Calculated properties

[RPBE] Si substituting for Al at the Σ9 (221)[1-10] symmetric tilt grain boundary in CsCl-type RuAl, one solute atom per 0.80 nm² (remark: not checked against measurements): minimum segregation energy over all sites, relative to a substitutional site in bulk RuAl (negative if bound) = -0.32 eV
[r2SCAN] Si substituting for Ru at the coincidence interface of RuAl(110) with Ti-terminated TiN(111), substituting on the most open Ru site, one solute atom per 1.64 nm², matched at 13:21 surface cells, rotated by 11.3°, TiN strained by 1.7% and -1.2% (remark: not checked against measurements; an idealized interface, with no sites tried inside the TiN): solute segregation energy, referenced to a substitutional site in bulk RuAl (negative values favour segregation) = 0.09 eV
[r2SCAN] Ti substituting for Al at the metastable form of the coincidence interface of RuAl(110) with O-terminated α-quartz SiO2(0001), solute replacing Al, d = 0.5 Å from the interface plane, solute density 1/1.26 nm⁻², coincidence cell 10:6, twist 0°, ε(SiO2) = 1.1%, -1% (remark: not checked against measurements; an idealized interface, with no sites tried inside the SiO2; the partner has distorted; the clean interface may be only metastable; may not be fully relaxed; the host has moments that may be an artifact; the interface was relaxed in a higher electronic state): solute segregation energy, referenced to a substitutional site in bulk RuAl (negative values favour segregation) = 0.04 eV
[RPBE] Cl substituting for Al at the RuAl(110)/Si-terminated 3C-SiC(111) coincidence interface, Γ = 1/1.64 atoms/nm², 13:20 interface supercell, twisted by 16.1°, SiC lattice strained 0.8% and -1.3% (remark: not checked against measurements; an idealized interface, with no sites tried inside the SiC): minimum segregation energy over all sites, relative to a substitutional site in bulk RuAl (negative if bound) = -2.33 eV